Q: What does r2SCAN meta-GGA give for Ni substituting for Cu (site 1 of 2) in kesterite Cu2ZnSnSe4 in I-4 (1 in 8)?
A: The net spin magnetic moment per cell is 1.074 μB and the largest local magnetic moment (spin contribution) is 0.892 μB.

Q: What does r2SCAN meta-GGA give for a (10-11)-oriented slab of ZrB2 (zirconium diboride) (ca. 13 Å thick, outermost zirconium exchanged for hafnium)?
A: The near-Fermi-level density of states (DOS, window half-width ≈ 0.2 eV) is 0.192 states/eV per atom.

Task: estimate the HISS result for a (010)-oriented surface of orthorhombic Rb2LiVS4 in Fddd, no. 70 (t_film = 13.0 Å).
Answer: electron affinity χ 3.27 eV

Q: What does PET-MAD-S 1.6 (machine-learned potential) give for a (100)-oriented surface of tetragonal ordered ZnS0.25Te0.75 in I-42m, no. 121 (t_film = 5.9 Å)?
A: The surface energy per unit area is 0.28 J/m².

Q: What does DFT (PBEsol) give for MoPt2Cu in P4/mmm (remark: without LO-TO splitting)?
A: The highest optical phonon frequency at Γ is 243 cm-1.

Task: estimate the r2SCAN meta-GGA result for a neutral Ge vacancy (VGe) (site 1 of 8) in monoclinic Sn5Ge8Si in Cm, no. 8 (42-atom supercell, referenced to the pure elements) (remark: doubtful: it includes the strain energy of another functional's geometry).
Answer: formation enthalpy 1.83 eV

Task: estimate the DFT (PBEsol) result for rock-salt TiN in Fm-3m.
Answer: lattice constant a 4.204 Å
Experimentally, it has a = 4.24 Å (fcc, bulk).

Q: What does HSE06 hybrid DFT give for a (010)-oriented surface of monoclinic LuYO4 in Cm, no. 8 (t_film = 5.4 Å)?
A: The average nearest-neighbor distance is 1.918 Å, the z_max − z_min of the slab's atomic positions is 3.690 Å and the shortest interatomic distance d_min is 1.436 Å.

Task: estimate the PET-MAD-S 1.6 (machine-learned potential) result for a neutral Pd vacancy (next to 6 Au, 3 In and 3 Pd) in Pd4Au3In2 in C2/m (36-atom cell, from the pure elements).
Answer: formation enthalpy 1.02 eV

Task: estimate the r2SCAN meta-GGA result for a Si dopant on a Ge site (SiGe) in triclinic Hf3Ge in P1, no. 1 (1 out of 8).
Answer: near-Fermi-level density of states (DOS, window half-width ≈ 0.4 eV) 0.792 states/eV per atom

Task: estimate the PET-OMAD-S (machine-learned potential) result for a neutral Ti vacancy in Ti2NbAl3 in Cmmm (36-atom cell, from the pure elements).
Answer: formation enthalpy 2.06 eV

Task: estimate the BLYP result for tetragonal AgBi3Te4 in I4/mmm, no. 139 (remark: doubtful: it includes the strain energy of another functional's geometry).
Answer: E_form 0.00 eV/atom

Task: estimate the DFT (PBEsol) result for monoclinic KRhSe2 in C2/m, no. 12.
Answer: GH 30.90 GPa, VRH Young's modulus 78.84 GPa, C11 114.9 GPa, C12 42.93 GPa, C13 33.72 GPa and C33 84.96 GPa

Task: estimate the r2SCAN+D3(BJ) result for a two-dimensional crystal of monoclinic ordered HfSe1.25Te0.75 in Pm, no. 6 (layer number N = 1).
Answer: cleavage energy 0.32 J/m²

Q: What does r2SCAN meta-GGA give for the (10-10) surface of Os2B3 in P63/mmc (7.6 Å film)?
A: The workfunction is 5.21 eV.

Q: What does DFT (PBEsol) give for a (100)-oriented surface of orthorhombic Gd2Te3 (gadolinium(III) telluride) in Pnma, no. 62 (t_film = 11.9 Å)?
A: The magnetization M is 2.80 Bohr magnetons per atom.